Calculated properties

| formula | symmetry | functional | remark | heat of formation [eV/atom] |
|---|---|---|---|---|
| HfTi4MoSi4 | P4/m | SCAN | doubtful: it includes the strain energy of another functional's geometry | -0.74 |